Calculated properties

Task: estimate the r²SCAN+rVV10 result for one Ne atom in H-containing amorphous SiOCN (11 at.% H, simulated as Si40O40N18C10H14) (at the limiting constriction of one cell, ringed by 8 Si, 1 C, 2 N and 5 O atoms, centre 2.13 Å from the nearest atom of the unperturbed matrix, nearest contact Ne–H at 2.23 Å) (remark: not checked against measurements; the glass is a bond-switching model).
Answer: E_a for permeation (highest transition state on the easiest route through the glass vs. the free gas) 0.01 eV, percolation barrier for diffusion through the glass, measured from the deepest site 0.16 eV and ΔE_ZPE for the barrier to permeation 0.02 eV

Q: What does PBE0-D3(BJ) on r²SCAN+rVV10 geometries give for one CO2 molecule in porous low-k organosilicate glass (SiCOH) with two methyl groups per three Si atoms (simulated as Si27C18O45H54) (diffusion bottleneck in a single cell, its center 2.64 Å from the closest atom of the guest-free glass, closest contact d(C–H) = 2.75 Å) (remark: not checked against measurements; the glass is a bond-switching model; one of the path's saddles is unconfirmed, so the barrier may be too low; a lower path may be missing)?
A: The E_a for permeation (highest transition state on the easiest route through the glass vs. the free gas) is -0.18 eV and the percolation barrier for diffusion through the glass, measured from the deepest site is 0.15 eV.

Q: What does rev-vdW-DF2 on r²SCAN+rVV10 geometries give for one CO2 molecule in methylated silica glass (SiCOH) with three Si atoms per methyl group (simulation cell Si30C10O55H30) (diffusion bottleneck in a single cell, its center 1.24 Å from the closest atom of the guest-free glass, closest contact d(C–H) = 2.37 Å) (remark: not checked against measurements; the glass is a bond-switching model; one of the path's saddles is unconfirmed, so the barrier may be too low)?
A: The E_a for permeation (highest transition state on the easiest route through the glass vs. the free gas) is 0.25 eV and the percolation barrier for diffusion through the glass, measured from the deepest site is 0.61 eV.

Q: What does r²SCAN on r²SCAN+rVV10 geometries give for one He atom in amorphous SiO2 containing one OH for every six silicon atoms (simulated as Si36O75H6) (diffusion bottleneck in a single cell, its center 2.49 Å from the closest atom of the guest-free glass, closest contact d(He–O) = 2.55 Å) (remark: not checked against measurements; the glass is a bond-switching model)?
A: The E_a for permeation (highest transition state on the easiest route through the glass vs. the free gas) is 0.09 eV and the percolation barrier for diffusion through the glass, measured from the deepest site is 0.11 eV.

Q: What does rev-vdW-DF2 on r²SCAN+rVV10 geometries give for one CH4 molecule in normal-density SiO2 continuous random network generated by bond switching (single-cell bottleneck in a ring containing 7 silicon and 7 oxygen atoms, center-to-nearest-atom distance 2.29 Å in the pristine glass, closest approach 2.18 Å between H and O) (remark: not checked against measurements; the glass is a bond-switching model)?
A: The E_a for permeation (highest transition state on the easiest route through the glass vs. the free gas) is 1.36 eV and the percolation barrier for diffusion through the glass, measured from the deepest site is 1.67 eV.

Q: What does rev-vdW-DF2 on r²SCAN+rVV10 geometries give for one triplet O2 molecule in silicon oxycarbide (amorphous, 9 at% C, 0 at% H, model formula Si42C10O64) (at the bottleneck of one cell, ring of 12 Si, 1 C and 11 O atoms, centered 2.94 Å from the nearest atom of the unperturbed glass, shortest contact O–O 2.63 Å) (remark: not checked against measurements; the glass is a bond-switching model; the search can miss sites where the gas takes an electron or reacts; the barrier is only a lower bound for its path)?
A: The E_a for permeation (highest transition state on the easiest route through the glass vs. the free gas) is 0.08 eV and the percolation barrier for diffusion through the glass, measured from the deepest site is 0.33 eV.

Q: What does rev-vdW-DF2 on r²SCAN+rVV10 geometries give for one NO molecule in BPSG oxide with atomic ratios B/Si = 3/14 and P/Si = 2/14 (simulation cell Si28B6P4O75) (at the bottleneck of one simulation cell, in a ring of 4 Si, 1 B, 2 P and 7 O atoms, centered 1.88 Å from the nearest atom of the unperturbed glass, shortest contact N–O 2.33 Å) (remark: not checked against measurements; the glass is a bond-switching model; the search can miss sites where the gas takes an electron or reacts)?
A: The E_a for permeation (highest transition state on the easiest route through the glass vs. the free gas) is 1.04 eV and the percolation barrier for diffusion through the glass, measured from the deepest site is 1.37 eV.

Task: estimate the PBE0-D3(BJ) on r²SCAN+rVV10 geometries result for one CH4 molecule in hydrogenated amorphous silicon nitride (a-SiN:H, 20 at.% H, Si44N62H26 supercell) (single-cell bottleneck, ring: 6 Si + 6 N, centre to nearest atom of unperturbed glass: 1.58 Å, shortest contact: H–H 1.75 Å) (remark: not checked against measurements; the glass is a bond-switching model).
Answer: E_a for permeation (highest transition state on the easiest route through the glass vs. the free gas) 4.07 eV and percolation barrier for diffusion through the glass, measured from the deepest site 3.71 eV

Q: What does rev-vdW-DF2 on r²SCAN+rVV10 geometries give for one NH3 molecule in H-containing amorphous SiBCN (8 at.% H, simulated as Si28B24N54C8H10) (at the bottleneck of one simulation cell, in a ring of 3 Si, 4 B, 1 C and 6 N atoms, centered 1.67 Å from the nearest atom of the unperturbed glass, shortest contact H–N 1.84 Å) (remark: not checked against measurements; the glass is a bond-switching model; for the intact gas, which may also react with the glass; a lower path may be missing)?
A: The E_a for permeation (highest transition state on the easiest route through the glass vs. the free gas) is 1.75 eV and the percolation barrier for diffusion through the glass, measured from the deepest site is 2.69 eV.

Task: estimate the PBE0-D3(BJ) on r²SCAN+rVV10 geometries result for one NH3 molecule in a-SiC:H (42 at.% H, Si40C44H60) (single-cell bottleneck, ring: 9 Si + 9 C, centre to nearest atom of unperturbed glass: 1.17 Å, shortest contact: H–H 1.51 Å) (remark: not checked against measurements; the glass is a bond-switching model; a lower path may be missing).
Answer: E_a for permeation (highest transition state on the easiest route through the glass vs. the free gas) 1.59 eV and percolation barrier for diffusion through the glass, measured from the deepest site 1.85 eV

Task: estimate the rev-vdW-DF2 on r²SCAN+rVV10 geometries result for one HCl molecule in vitreous Si4O5N2 (in the ring of 7 Si, 3 N and 4 O forming one cell's limiting constriction, whose centre lies 2.14 Å from the nearest atom of the undistorted network, shortest contact 1.55 Å for H···O) (remark: not checked against measurements; a learned potential made the glass; for the intact gas, which may also react with the glass; a lower path may be missing; the top is approximate, as no saddle converged).
Answer: E_a for permeation (highest transition state on the easiest route through the glass vs. the free gas) 2.69 eV and percolation barrier for diffusion through the glass, measured from the deepest site 2.80 eV

Task: estimate the r²SCAN+rVV10 result for one CO molecule in organosilicate glass (SiCOH) with 25% of the bridging O atoms replaced by CH2 (Si32C16O48H32 supercell) (bottleneck of a single cell, ring of 8 Si + 2 C + 6 O, center 2.13 Å from nearest unperturbed host atom, min. contact O–H 2.21 Å) (remark: not checked against measurements; the glass is a bond-switching model).
Answer: E_a for permeation (highest transition state on the easiest route through the glass vs. the free gas) 0.78 eV, percolation barrier for diffusion through the glass, measured from the deepest site 1.10 eV and ΔE_ZPE for the barrier to permeation 0.06 eV

Task: estimate the rev-vdW-DF2 on r²SCAN+rVV10 geometries result for one Kr atom in vitreous AlN (diffusion bottleneck in a single cell, its center 0.85 Å from the closest atom of the guest-free glass, closest contact d(Kr–N) = 2.60 Å) (remark: not checked against measurements; a learned potential made the glass; bonds of the glass change; the gas only turns or shifts at the saddle; a lower path may be missing).
Answer: E_a for permeation (highest transition state on the easiest route through the glass vs. the free gas) 8.50 eV and percolation barrier for diffusion through the glass, measured from the deepest site 3.85 eV

Q: What does PBE0-D3(BJ) on r²SCAN+rVV10 geometries give for one HF molecule in amorphous SiCN:H dielectric whose H atomic fraction is 39% (represented by Si36N22C28H54) (diffusion bottleneck in a single cell, its center 2.38 Å from the closest atom of the guest-free glass, closest contact d(H···H) = 1.96 Å) (remark: not checked against measurements; the glass is a bond-switching model; for the intact gas, which may also react with the glass; the barrier is only a lower bound for its path; the top is approximate, as no saddle converged)?
A: The E_a for permeation (highest transition state on the easiest route through the glass vs. the free gas) is -0.21 eV and the percolation barrier for diffusion through the glass, measured from the deepest site is 0.49 eV.

Q: What does PBE0-D3(BJ) on r²SCAN+rVV10 geometries give for one Ar atom in fluorosilicate glass (SiOF) with 7 atomic percent fluorine (model composition Si36F8O68) (diffusion bottleneck in a single cell, its center 2.44 Å from the closest atom of the guest-free glass, closest contact d(Ar–F) = 2.76 Å) (remark: not checked against measurements; the glass is a bond-switching model)?
A: The E_a for permeation (highest transition state on the easiest route through the glass vs. the free gas) is 0.34 eV and the percolation barrier for diffusion through the glass, measured from the deepest site is 0.57 eV.

Q: What does r²SCAN on r²SCAN+rVV10 geometries give for one triplet O2 molecule in PSG with a cation fraction P/(P + Si) of 1/9 (model Si32P4O74) (at the bottleneck of one cell, ring of 9 Si, 1 P and 10 O atoms, centered 2.06 Å from the nearest atom of the unperturbed glass, shortest contact O–O 2.51 Å) (remark: not checked against measurements; the glass is a bond-switching model; the search can miss sites where the gas takes an electron or reacts)?
A: The E_a for permeation (highest transition state on the easiest route through the glass vs. the free gas) is 0.79 eV and the percolation barrier for diffusion through the glass, measured from the deepest site is 0.83 eV.

Task: estimate the rev-vdW-DF2 on r²SCAN+rVV10 geometries result for one Xe atom in organosilicate glass (SiCOH) with one methyl group to each Si (modelled as Si22C22O33H66) (at one cell's bottleneck, centred 1.77 Å from the nearest atom of the undisturbed glass, closest contact Xe to H 2.82 Å) (remark: not checked against measurements; the glass is a bond-switching model).
Answer: E_a for permeation (highest transition state on the easiest route through the glass vs. the free gas) 0.32 eV and percolation barrier for diffusion through the glass, measured from the deepest site 0.49 eV

Task: estimate the r²SCAN on r²SCAN+rVV10 geometries result for one H2 molecule in vitreous ZrO2 (single-cell bottleneck in a ring containing 4 zirconium and 4 oxygen atoms, center-to-nearest-atom distance 0.8 Å in the pristine glass, closest approach 1.92 Å between H and O) (remark: not checked against measurements; a learned potential made the glass; bonds of the glass change; for the intact gas, which may also react with the glass).
Answer: E_a for permeation (highest transition state on the easiest route through the glass vs. the free gas) 2.15 eV and percolation barrier for diffusion through the glass, measured from the deepest site 1.96 eV

Task: estimate the rev-vdW-DF2 on r²SCAN+rVV10 geometries result for one Ne atom in vitreous HfO2 (diffusion bottleneck in a single cell, its center 1.31 Å from the closest atom of the guest-free glass, closest contact d(Ne–O) = 2.22 Å) (remark: not checked against measurements; a learned potential made the glass; bonds of the glass change; the gas only turns or shifts at the saddle; a lower path may be missing).
Answer: E_a for permeation (highest transition state on the easiest route through the glass vs. the free gas) 3.21 eV and percolation barrier for diffusion through the glass, measured from the deepest site 2.00 eV

Q: What does r²SCAN+rVV10 give for one CO2 molecule in hydrogenated amorphous silicon, with 10% H (modelled as H12Si108) (at one cell's bottleneck, in a ring of 16 Si atoms, centred 1.52 Å from the nearest atom of the undisturbed glass, closest contact C to H 1.97 Å) (remark: not checked against measurements; a learned potential made the glass; for the intact gas, which may also react with the glass)?
A: The E_a for permeation (highest transition state on the easiest route through the glass vs. the free gas) is 1.44 eV, the percolation barrier for diffusion through the glass, measured from the deepest site is 1.35 eV and the ΔE_ZPE for the barrier to permeation is 0.03 eV.